| formula | space group | system | method | remark | result |
|---|---|---|---|---|---|
| hexagonal boron nitride | - | Hᵢ-C_N pair, at the measured lattice, charge -1, spin 1/2, about C3v symmetry, nucleus: N with 3 B at 1.44 to 1.45 Å, 5.16 Å from the atom with the most spin, mean of 3 alike | r2SCAN on HSE06 geometries | this charge is never the stable one; in a test radical the isotropic part was over 25% off the all-electron value | isotropic ¹⁴N hyperfine coupling a 1.29 MHz; axial ¹⁴N hyperfine coupling b (A∥ = a + 2b) 0.16 MHz |
| wurtzite aluminium nitride | - | Nᵢ-Sc_Al pair, charge +2, spin 1/2, about Cs symmetry, nucleus: N with 3 Al at 1.86 to 1.91 Å and 1 Sc at 2.02 Å, 2.8 Å from the atom with the most spin, mean of 2 alike | PBEsol on HSE06 geometries | - | isotropic ¹⁴N hyperfine coupling a 1.33 MHz; axial ¹⁴N hyperfine coupling b (A∥ = a + 2b) 1.24 MHz; quadrupole coupling eQVzz/h of ¹⁴N -0.99 MHz; net spin on the atom (in its Voronoi cell) 0.021 electrons |
| wurtzite GaN | P63mc | Li on Ga's site next to Si on Ga's site, charge 0, spin 1/2, about Cs symmetry, nucleus: N with 4 Ga at 1.95 to 1.96 Å, 2.99 Å from the atom with the most spin, mean of 2 alike | r2SCAN on HSE06 geometries | in a test radical the isotropic part was over 25% off the all-electron value | isotropic ¹⁴N hyperfine coupling a 4.80 MHz; axial ¹⁴N hyperfine coupling b (A∥ = a + 2b) 2.77 MHz |
| beta-trisilicon tetranitride | - | Re_Si, charge 0, spin 1/2, about Cs symmetry, nucleus: N with 2 Si at 1.70 to 1.72 Å and 1 Re at 1.89 Å, 1.89 Å from the atom with the most spin | DD-PBE0 on HSE06 geometries | - | isotropic ¹⁴N hyperfine coupling a -2.45 MHz; axial ¹⁴N hyperfine coupling b (A∥ = a + 2b) 0.30 MHz; quadrupole coupling eQVzz/h of ¹⁴N 0.77 MHz; net spin on the atom (in its Voronoi cell) 0.001 electrons |
| disilicon dinitride oxide | Cmc2₁, no. 36 | P_Si-B_Si pair, charge -1, spin 1/2, about C1 symmetry, nucleus: N with 3 Si at 1.71 to 1.75 Å, 3.03 Å from the atom with the most spin | PBEsol on HSE06 geometries | this charge is never the stable one | isotropic ¹⁴N hyperfine coupling a 17.8 MHz; axial ¹⁴N hyperfine coupling b (A∥ = a + 2b) 1.41 MHz; quadrupole coupling eQVzz/h of ¹⁴N -2.20 MHz; net spin on the atom (in its Voronoi cell) 0.050 electrons |